Relaxed structures from a DFT study of interstitial Cu at the Sb core of the 30° Shockley partial in AlSb (F-43m)

They can include metastable forms and reference structures, such as a clean host or a free molecule. Learned potentials proposed many of the starting structures, and made any amorphous part.

The defect in the dipole's cell (Al288CuSb288, charge -1), relaxed in r2SCAN:
577
Lattice="23.3494 -21.4254 1.0394 22.1577 21.4254 -0.9375 0 0 17.4789" pbc="T T T"
Sb 13.615 10.247 -0.4
Al 16.156 11.13 -0.262
Al 31.301 11.164 -0.331
Sb 18.731 6.68 -0.212
Sb 26.315 6.673 -0.178
Al 21.26 7.563 -0.176
Al 28.83 7.565 -0.238
Sb 21.235 10.238 -0.19
Sb 28.798 10.238 -0.241
Al 23.761 11.128 -0.184
Sb 16.184 13.811 -0.233
Al 18.724 14.696 -0.154
Al 26.288 14.702 -0.179
Al 18.794 4.005 -0.14
Al 26.388 4 -0.119
Sb 23.767 13.804 -0.145
Sb 18.79 17.372 -0.06
Sb 26.33 17.377 -0.093
Al 16.469 0.445 0.029
Al 24.005 0.435 0.039
Al 21.329 18.279 -0.031
Sb 13.981 -0.47 0.11
Al 14.107 -3.142 0.283
Al 29.271 -3.119 0.253
Sb 31.914 -7.566 0.422
Sb 34.464 -3.912 0.416
Al 11.658 -6.741 0.469
Al 34.445 -6.617 0.524
Sb 11.63 -4.082 0.473
Sb 9.138 -7.605 0.642
Al 6.687 -3.13 0.785
Al 37.025 -3.068 0.912
Sb 6.802 -0.443 0.945
Al 4.32 0.465 1.023
Sb 44.878 -0.465 1.183
Al 42.386 0.446 1.242
Sb 4.621 3.132 1.321
Sb 37.19 -0.408 1.369
Al 7.195 3.987 1.398
Sb 7.247 6.674 1.497
Al 37.579 4.078 1.618
Sb 37.623 6.739 1.656
Al 9.797 7.536 1.698
Sb 12.43 3.061 1.837
Sb 35.071 3.259 1.809
Al 32.589 7.629 1.803
Sb 32.569 10.29 1.829
Al 12.345 11.168 1.761
Sb 14.91 6.675 1.869
Sb 30.097 6.684 1.938
Sb 17.432 10.243 1.936
Al 14.955 3.994 1.954
Al 30.161 4.007 2.003
Sb 22.528 6.67 2.017
Al 17.446 7.564 1.959
Al 25.048 7.557 2.007
Sb 25.016 10.23 1.997
Al 19.966 11.129 1.993
Al 27.534 11.118 1.953
Sb 19.983 13.806 2.033
Sb 27.524 13.787 1.992
Sb 32.74 -0.455 2.118
Sb 20.075 3.112 2.066
Sb 27.656 3.108 2.069
Al 22.597 3.996 2.08
Al 22.513 14.7 2.051
Sb 22.57 17.377 2.144
Al 25.099 18.286 2.117
Sb 25.306 -0.46 2.217
Al 20.213 0.441 2.226
Al 27.815 0.436 2.18
Sb 10.353 -0.653 2.332
Sb 17.7 -0.448 2.258
Al 12.734 0.425 2.298
Sb 20.398 -18.299 2.398
Al 22.92 -17.394 2.364
Sb 22.994 -14.718 2.444
Al 22.993 -6.69 2.447
Sb 22.932 -4.017 2.372
Al 17.859 -3.119 2.391
Al 25.453 -3.131 2.379
Al 17.974 -13.805 2.505
Al 25.522 -13.826 2.457
Sb 17.98 -11.135 2.53
Sb 25.549 -11.148 2.484
Al 28.083 -10.267 2.532
Al 20.496 -10.249 2.483
Sb 20.474 -7.576 2.462
Sb 28.076 -7.588 2.5
Al 15.412 -6.692 2.537
Sb 15.356 -4.02 2.479
Sb 30.566 -4.015 2.479
Al 33.091 -3.079 2.531
Al 30.608 -6.693 2.581
Al 35.052 0.72 2.618
Sb 33.169 -11.188 2.69
Al 12.928 -10.252 2.655
Sb 12.9 -7.581 2.67
Sb 35.717 -7.559 2.741
Al 10.397 -3.246 2.713
Al 7.876 -6.748 2.852
Sb 7.888 -4.092 2.934
Al 38.266 -6.703 2.981
Sb 38.324 -4.024 3.072
Al 40.887 -3.147 3.173
Sb 3.108 -0.456 3.224
Al 8.113 0.458 3.154
Al 0.607 0.452 3.295
Sb 41.141 -0.477 3.406
Al 38.647 0.396 3.507
Sb 8.479 3.096 3.601
Sb 38.802 3.096 3.75
Al 11.066 3.903 3.95
Sb 11.073 6.611 3.921
Al 36.365 7.623 3.852
Al 33.869 4.183 4.004
Sb 33.829 6.823 3.994
Al 13.607 7.548 4.029
Sb 13.613 10.245 3.972
Al 31.311 11.141 4.04
Al 28.834 7.568 4.128
Sb 28.799 10.239 4.128
Al 16.152 11.134 4.109
Sb 16.175 13.818 4.141
Sb 16.257 3.105 4.176
Sb 31.427 3.108 4.174
Al 18.788 3.998 4.233
Al 26.387 3.997 4.247
Sb 18.726 6.673 4.159
Sb 26.321 6.671 4.188
Al 21.255 7.559 4.195
Sb 21.232 10.234 4.179
Al 23.758 11.125 4.186
Sb 23.767 13.802 4.226
Al 18.717 14.698 4.22
Al 26.289 14.697 4.194
Al 31.522 0.411 4.327
Sb 23.876 3.106 4.272
Sb 18.776 17.375 4.321
Sb 26.335 17.375 4.282
Al 21.314 18.281 4.342
Sb 21.526 -0.455 4.4
Sb 29.024 -0.463 4.408
Al 16.424 0.439 4.445
Al 24.033 0.435 4.387
Sb 24.169 -18.293 4.54
Al 21.656 -3.126 4.543
Al 19.145 -17.402 4.599
Al 26.71 -17.394 4.553
Sb 26.786 -14.715 4.643
Al 21.734 -13.826 4.636
Sb 24.263 -7.584 4.64
Al 19.206 -6.69 4.644
Sb 19.145 -4.018 4.57
Sb 26.735 -4.028 4.586
Al 29.259 -3.125 4.629
Sb 13.912 -0.47 4.561
Sb 19.216 -14.723 4.672
Al 29.329 -13.836 4.711
Sb 29.363 -11.15 4.731
Sb 21.754 -11.149 4.664
Al 16.719 -10.251 4.722
Al 24.279 -10.259 4.665
Sb 16.694 -7.582 4.704
Al 26.792 -6.702 4.67
Al 14.098 -3.141 4.676
Sb 14.208 -11.144 4.808
Al 31.903 -10.259 4.849
Sb 31.918 -7.563 4.791
Sb 34.482 -3.91 4.78
Al 11.643 -6.72 4.888
Al 34.451 -6.616 4.89
Sb 11.61 -4.048 4.931
Sb 9.136 -7.621 5.018
Al 6.701 -3.155 5.159
Al 35.109 0.72 5.232
Al 37.063 -3.101 5.26
Sb 6.894 -0.473 5.339
Al 4.395 0.457 5.414
Sb 44.828 -0.462 5.559
Al 42.327 0.447 5.638
Sb 37.419 -0.475 5.716
Sb 4.628 3.131 5.695
Al 7.187 4.01 5.773
Sb 7.245 6.69 5.87
Al 37.604 4.081 5.95
Sb 37.629 6.741 6.012
Sb 35.114 3.236 6.132
Al 9.796 7.544 6.069
Al 12.344 11.171 6.131
Sb 12.395 3.035 6.219
Sb 14.898 6.656 6.241
Al 32.581 7.63 6.209
Sb 32.568 10.286 6.217
Al 14.941 3.968 6.328
Al 30.15 4.008 6.341
Sb 30.09 6.683 6.308
Al 17.437 7.552 6.329
Sb 17.427 10.233 6.303
Al 27.534 11.112 6.325
Sb 20.087 3.113 6.431
Sb 27.647 3.107 6.437
Al 22.606 3.998 6.448
Sb 22.532 6.671 6.384
Al 25.052 7.556 6.373
Sb 25.015 10.228 6.366
Al 19.962 11.121 6.361
Sb 19.981 13.798 6.399
Sb 27.52 13.781 6.368
Al 22.51 14.695 6.418
Sb 32.958 -0.394 6.472
Sb 22.564 17.371 6.507
Al 25.089 18.283 6.484
Sb 17.78 -0.461 6.589
Sb 25.277 -0.465 6.598
Al 20.272 0.444 6.573
Al 27.774 0.434 6.576
Al 22.911 -17.394 6.735
Sb 22.929 -4.02 6.741
Al 25.448 -3.135 6.749
Sb 20.385 -18.298 6.771
Sb 22.99 -14.716 6.814
Al 25.519 -13.821 6.827
Sb 20.473 -7.578 6.83
Al 22.991 -6.692 6.817
Sb 15.391 -4.045 6.834
Sb 30.59 -3.992 6.844
Al 17.887 -3.133 6.754
Al 12.659 0.407 6.79
Al 17.98 -13.804 6.869
Sb 17.981 -11.135 6.897
Sb 25.55 -11.143 6.853
Al 20.497 -10.25 6.851
Al 28.086 -10.26 6.906
Sb 28.085 -7.578 6.871
Al 15.434 -6.716 6.9
Al 30.619 -6.676 6.949
Al 33.121 -3.043 6.889
Al 12.943 -10.306 7.012
Sb 12.939 -7.653 7.01
Sb 33.168 -11.183 7.06
Sb 35.712 -7.556 7.114
Al 7.875 -6.764 7.227
Al 10.382 -3.284 7.207
Sb 7.867 -4.106 7.329
Al 38.259 -6.698 7.362
Sb 38.304 -4.017 7.468
Al 40.863 -3.135 7.552
Sb 3.091 -0.457 7.562
Al 0.603 0.457 7.634
Al 7.998 0.47 7.613
Sb 10.374 -0.671 7.845
Sb 41.047 -0.457 7.815
Al 38.544 0.476 7.96
Sb 8.46 3.106 7.976
Sb 38.782 3.151 8.133
Al 36.37 7.596 8.222
Al 11.057 3.913 8.331
Al 33.866 4.055 8.348
Sb 11.066 6.617 8.292
Sb 13.612 10.244 8.34
Sb 33.854 6.725 8.354
Al 13.605 7.548 8.399
Al 31.299 11.143 8.413
Sb 16.28 3.107 8.54
Sb 31.39 3.132 8.534
Sb 18.733 6.68 8.527
Al 28.829 7.556 8.502
Sb 21.232 10.237 8.55
Sb 28.795 10.227 8.5
Al 16.153 11.127 8.477
Sb 16.181 13.809 8.506
Al 31.604 0.469 8.616
Sb 23.879 3.105 8.644
Al 18.803 4.007 8.597
Al 26.39 3.998 8.62
Sb 26.315 6.67 8.56
Al 21.262 7.562 8.563
Al 23.758 11.124 8.556
Sb 23.759 13.799 8.597
Al 18.72 14.694 8.585
Al 26.279 14.691 8.566
Sb 29.096 -0.453 8.744
Sb 18.782 17.37 8.678
Sb 26.304 17.366 8.655
Al 21.318 18.279 8.706
Sb 21.522 -0.457 8.781
Al 16.574 0.448 8.773
Al 24.023 0.434 8.771
Sb 24.168 -18.291 8.907
Al 26.707 -17.39 8.923
Sb 19.151 -4.024 8.945
Al 21.659 -3.128 8.916
Sb 14.118 -0.498 8.857
Al 19.143 -17.394 8.975
Sb 19.212 -14.715 9.045
Sb 26.783 -14.713 9.01
Al 21.732 -13.822 9.007
Sb 21.755 -11.145 9.034
Al 24.279 -10.255 9.035
Sb 24.266 -7.579 9.009
Al 19.208 -6.696 9.016
Al 26.796 -6.695 9.039
Sb 26.742 -4.019 8.953
Al 14.147 -3.18 9.031
Al 29.27 -3.12 8.992
Al 29.328 -13.839 9.091
Sb 29.361 -11.153 9.105
Al 16.716 -10.265 9.094
Sb 16.697 -7.595 9.08
Sb 14.207 -11.167 9.186
Al 31.9 -10.259 9.221
Sb 31.912 -7.563 9.162
Al 11.692 -6.873 9.233
Sb 34.464 -3.91 9.155
Al 34.444 -6.615 9.263
Sb 11.716 -4.245 9.258
Sb 9.14 -7.628 9.39
Al 6.654 -3.148 9.535
Al 37.025 -3.066 9.65
Sb 6.7 -0.459 9.731
Al 4.247 0.48 9.802
Sb 44.859 -0.465 9.907
Al 42.372 0.449 9.972
Sb 37.191 -0.405 10.106
Sb 4.608 3.139 10.073
Al 7.186 3.989 10.166
Sb 7.241 6.675 10.25
Al 37.579 4.077 10.358
Sb 37.622 6.738 10.399
Al 9.792 7.54 10.445
Sb 35.071 3.258 10.55
Al 32.588 7.617 10.544
Al 12.344 11.168 10.5
Sb 12.445 3.063 10.568
Sb 14.914 6.676 10.606
Sb 32.572 10.275 10.571
Al 14.973 3.996 10.69
Al 30.159 4.002 10.744
Sb 30.095 6.677 10.679
Al 17.449 7.565 10.698
Al 25.053 7.56 10.746
Sb 17.431 10.243 10.675
Sb 25.019 10.232 10.737
Al 19.965 11.128 10.733
Al 27.537 11.119 10.693
Sb 27.53 13.79 10.732
Sb 10.439 -0.684 10.801
Sb 20.088 3.115 10.802
Sb 27.654 3.106 10.809
Al 22.607 4.001 10.817
Sb 22.533 6.674 10.755
Sb 19.977 13.804 10.772
Al 22.505 14.696 10.791
Sb 32.739 -0.454 10.859
Al 27.815 0.434 10.922
Sb 22.55 17.372 10.884
Al 25.072 18.282 10.861
Sb 17.792 -0.459 10.984
Sb 25.306 -0.461 10.961
Al 12.839 0.433 10.986
Al 20.279 0.447 10.961
Sb 20.392 -18.297 11.138
Al 22.913 -17.39 11.104
Sb 22.934 -4.017 11.114
Al 17.896 -3.132 11.128
Al 25.454 -3.131 11.12
Sb 22.989 -14.714 11.183
Al 17.974 -13.807 11.246
Al 25.518 -13.823 11.197
Sb 25.546 -11.145 11.224
Al 20.497 -10.25 11.224
Sb 20.475 -7.578 11.204
Sb 28.073 -7.586 11.242
Al 22.994 -6.69 11.188
Sb 15.403 -4.049 11.216
Sb 30.564 -4.013 11.22
Sb 17.98 -11.137 11.273
Al 28.081 -10.265 11.278
Al 15.438 -6.72 11.274
Al 30.606 -6.691 11.322
Al 33.09 -3.078 11.272
Sb 33.166 -11.186 11.431
Al 12.951 -10.322 11.398
Sb 12.951 -7.673 11.414
Al 10.428 -3.307 11.394
Al 35.053 0.719 11.358
Sb 35.715 -7.558 11.48
Al 7.884 -6.743 11.593
Al 38.264 -6.703 11.72
Sb 7.894 -4.08 11.674
Sb 38.321 -4.024 11.811
Al 8.145 0.408 11.847
Al 40.883 -3.146 11.913
Sb 3.025 -0.46 11.966
Al 0.547 0.46 12.033
Sb 41.139 -0.476 12.144
Al 38.645 0.397 12.247
Sb 8.513 3.053 12.332
Sb 38.799 3.098 12.493
Al 36.369 7.613 12.604
Al 11.092 3.898 12.696
Al 33.869 4.181 12.746
Sb 11.078 6.606 12.656
Sb 33.83 6.82 12.737
Sb 13.613 10.246 12.71
Al 13.611 7.55 12.767
Al 16.153 11.135 12.849
Al 31.312 11.142 12.777
Sb 16.278 3.115 12.911
Sb 31.427 3.107 12.916
Sb 18.734 6.681 12.897
Sb 26.321 6.672 12.929
Al 21.262 7.564 12.933
Al 28.835 7.569 12.869
Sb 21.236 10.238 12.919
Sb 28.801 10.239 12.867
Al 23.761 11.128 12.925
Sb 16.174 13.819 12.88
Al 26.288 14.699 12.931
Sb 23.877 3.108 13.014
Al 18.803 4.007 12.968
Al 26.388 3.998 12.988
Sb 23.767 13.803 12.964
Al 18.714 14.698 12.961
Sb 26.329 17.374 13.012
Al 16.51 0.449 13.134
Al 24.039 0.437 13.137
Al 31.521 0.411 13.069
Sb 18.77 17.374 13.062
Al 21.307 18.28 13.085
Sb 14.033 -0.473 13.216
Sb 21.535 -0.453 13.16
Sb 29.022 -0.462 13.151
Sb 24.156 -18.29 13.282
Al 19.141 -17.4 13.341
Al 26.698 -17.386 13.302
Sb 19.154 -4.018 13.323
Sb 26.733 -4.025 13.329
Al 21.663 -3.124 13.289
Sb 19.213 -14.721 13.415
Sb 26.779 -14.71 13.384
Al 21.731 -13.824 13.378
Sb 21.752 -11.146 13.407
Al 24.276 -10.257 13.406
Sb 24.261 -7.582 13.383
Al 19.211 -6.69 13.39
Al 26.79 -6.699 13.413
Al 14.125 -3.15 13.384
Al 29.257 -3.124 13.37
Al 29.326 -13.84 13.464
Sb 29.362 -11.153 13.475
Al 16.722 -10.253 13.469
Sb 16.7 -7.585 13.458
Sb 31.917 -7.563 13.531
Sb 34.481 -3.91 13.52
Sb 14.215 -11.157 13.574
Al 31.902 -10.26 13.592
Al 11.672 -6.772 13.584
Al 34.451 -6.617 13.63
Sb 11.658 -4.115 13.602
Sb 9.146 -7.62 13.753
Al 6.685 -3.13 13.892
Al 37.064 -3.102 14
Sb 6.812 -0.444 14.04
Al 35.111 0.718 13.974
Al 4.328 0.466 14.125
Sb 44.809 -0.462 14.311
Al 42.314 0.447 14.384
Sb 4.625 3.131 14.43
Sb 37.422 -0.476 14.459
Al 7.208 3.963 14.514
Sb 7.252 6.657 14.606
Al 37.604 4.081 14.697
Sb 37.63 6.742 14.767
Al 9.799 7.533 14.807
Sb 10.324 -0.613 14.858
Sb 12.443 3.054 14.947
Sb 35.114 3.235 14.874
Al 32.582 7.635 14.949
Al 12.344 11.168 14.87
Sb 14.913 6.676 14.977
Sb 30.091 6.686 15.049
Sb 17.433 10.243 15.042
Sb 32.569 10.293 14.957
Al 14.963 3.994 15.063
Al 30.149 4.011 15.082
Sb 22.534 6.674 15.125
Al 17.448 7.565 15.066
Al 25.054 7.561 15.113
Sb 25.021 10.234 15.106
Al 19.967 11.127 15.101
Al 27.539 11.124 15.063
Sb 19.985 13.802 15.138
Sb 27.532 13.796 15.1
Sb 32.959 -0.394 15.212
Sb 20.085 3.116 15.174
Sb 27.646 3.108 15.179
Al 22.605 4 15.189
Al 22.513 14.698 15.158
Sb 22.569 17.373 15.246
Al 25.095 18.284 15.22
Sb 17.754 -0.451 15.346
Al 20.254 0.445 15.325
Al 27.772 0.435 15.321
Sb 25.274 -0.463 15.35
Al 12.712 0.401 15.368
Sb 20.38 -18.299 15.512
Al 22.905 -17.392 15.478
Sb 22.927 -4.017 15.49
Al 17.878 -3.123 15.495
Al 25.447 -3.133 15.494
Sb 22.987 -14.715 15.555
Al 17.979 -13.802 15.614
Al 25.516 -13.819 15.569
Sb 17.98 -11.132 15.647
Sb 25.55 -11.141 15.594
Al 28.085 -10.258 15.646
Al 20.496 -10.248 15.597
Sb 20.471 -7.575 15.58
Sb 28.085 -7.577 15.61
Al 15.427 -6.699 15.642
Al 22.99 -6.69 15.562
Sb 15.379 -4.027 15.579
Sb 30.591 -3.992 15.584
Al 33.122 -3.044 15.629
Al 30.619 -6.676 15.689
Sb 33.169 -11.192 15.798
Al 12.94 -10.283 15.763
Sb 12.928 -7.624 15.763
Al 10.38 -3.144 15.774
Sb 35.712 -7.558 15.853
Al 7.886 -6.731 15.956
Sb 7.894 -4.069 16.043
Al 38.258 -6.699 16.102
Sb 38.304 -4.018 16.209
Al 40.864 -3.136 16.296
Sb 3.085 -0.458 16.301
Al 8.182 0.415 16.259
Al 0.601 0.456 16.379
Sb 41.049 -0.459 16.566
Al 38.546 0.472 16.706
Sb 8.499 3.067 16.711
Sb 38.784 3.146 16.877
Sb 11.078 6.611 17.027
Al 36.365 7.615 16.97
Al 11.077 3.904 17.058
Al 33.867 4.059 17.088
Sb 33.854 6.731 17.094
Al 13.61 7.551 17.136
Cu 10.107 -0.841 17.333
Sb 16.269 3.113 17.282
Sb 31.391 3.134 17.274
Al 31.606 0.471 17.355
Sb 23.875 3.107 17.386
Sb 21.496 -0.453 17.537
Sb 29.099 -0.452 17.484
Sb 24.17 -18.292 17.644
Al 19.143 -17.395 17.718
Al 26.711 -17.39 17.658
Sb 26.786 -14.713 17.748
Al 21.733 -13.823 17.749
Sb 19.133 -4.013 17.693
Sb 26.744 -4.018 17.694
Al 21.646 -3.124 17.66
Sb 19.214 -14.717 17.787
Al 29.333 -13.846 17.819
Sb 29.364 -11.158 17.838
Sb 21.757 -11.146 17.776
Al 24.281 -10.255 17.776
Al 16.71 -10.25 17.838
Sb 16.682 -7.578 17.827
Sb 24.268 -7.579 17.751
Al 19.196 -6.686 17.761
Al 26.796 -6.694 17.779
Sb 14.196 -11.142 17.94
Al 31.902 -10.263 17.958
